Calculated properties

Formula & Symmetry & Case & Theory & Remark & Result \\
\hline
PtNiCo & P2/m & - & DFT (r2SCAN) & - & magnetization M 1.1 Bohr magnetons per atom \\
Y$_6$Ge$_4$SiTe & Pmmn & - & DFT (r2SCAN) & - & magnetization M 0.0 Bohr magnetons per atom \\
UHf3C4 & Cmmm & - & DFT (r2SCAN) & - & density ρ 12.89 g/cm^3; energy relative to competing phases 19 meV per atom; cohesive energy per atom 7.74 eV per atom; density of states at the Fermi energy 0.36 per eV per atom \\
cubic Zr2C & Fd-3m & - & DFT (r2SCAN) & - & enthalpy of formation -0.7 eV per atom \\
TiFeN$_2$ & Pnma & - & DFT (r2SCAN) & - & mean atomic volume 11 Å³/atom \\
BiSiAsO$_5$ & R3 & - & DFT (r2SCAN) & - & mean atomic volume 22 Å³/atom \\
Cu11Mg2BeInSn5Te20 & P1 & - & r2SCAN+rVV10 & - & enthalpy of formation -0.3 eV per atom \\
PtCo$_3$(0 0 1) slab & Pmma & slab: large & RPBE & - & RPBE adsorption energy of O 1.05 eV \\
GaZr4Sn3Te2Se2 & Pm & - & DFT (r2SCAN) & - & mean atomic volume 23 Å³/atom \\
GaAsSe & R-3m & - & DFT (r2SCAN) & - & B$_0$ 22 GPa \\
Ac2HfS5 & Pnma & (001) surface & DFT (r2SCAN) & - & surface energy 0.5 J/m^2 \\
Ag$_2$Pd$_2$Hf(1 5 1) slab & Cmmm & - & DFT (PBEsol) & - & work function 4.6 eV \\
NbCuRb$_2$Te$_4$ & Fddd & - & r2SCAN+rVV10 & - & Wulff-averaged surface energy 0.24 J/m^2; surface area fraction of the dominant form on the equilibrium crystal shape 42 %; equilibrium crystal shape (ECS) flatness 1.27; elongation of the equilibrium crystal habit 2.03; Wulff shape sphericity Ψ 0.82; energy of formation for a particle 5 nanometres in size -0.694 eV per atom \\
VSbO$_5$ & P-1 & - & DFT (r2SCAN) & - & density ρ 4.18 g/cm^3; energy relative to competing phases -35 meV per atom; cohesive energy per atom 5.04 eV per atom \\
Zr$_4$Hf$_2$SiBr$_{12}$(1 0 -1) slab & P-1 & - & r2SCAN+rVV10 & perhaps lowered by a distortion & surface energy 0.3 J/m^2 \\
Y17MnGa5HfO36 & Cm & (001) surface & DFT (r2SCAN) & - & surface energy 1.4 J/m^2 \\
Mo$_6$MgSrS$_8$ & P1 & - & r2SCAN+rVV10 & - & shear modulus μ 34 GPa; Young's modulus E 89 GPa \\
Sn$_2$AgRh$_5$ & I4$_1$/amd & - & DFT (PBEsol) & - & enthalpy of formation -0.2 eV per atom \\
Nb5C4 & I4/m & - & DFT (r2SCAN) & - & B$_0$ 253 GPa \\
KBBF(10-17) slab & R32 & - & DFT (r2SCAN) & - & surface energy 0.6 J/m^2 \\
Cu$_3$Pt$_5$Li(2-1-12) slab & P-31m & - & DFT (r2SCAN) & - & work function 5.1 eV \\
Au$_2$Fe$_3$ & I4/mmm & - & DFT (r2SCAN) & - & density ρ 13.10 g/cm^3; energy relative to competing phases 28 meV per atom; cohesive energy per atom 4.14 eV per atom; density of states at the Fermi energy 0.43 per eV per atom \\
Cu2ZnSiTe4 & I-4 & (110) surface & DFT (r2SCAN) & - & surface energy 0.5 J/m^2 \\
OsHf(2 1 0) slab & Pm-3m & - & DFT (r2SCAN) & - & surface energy 3.1 J/m^2 \\